Calculated properties

compound	symmetry	theory	formation energy [eV atom⁻¹]
tantalum oxyphosphate (TaO(PO4))	#63	r²SCAN	-2.8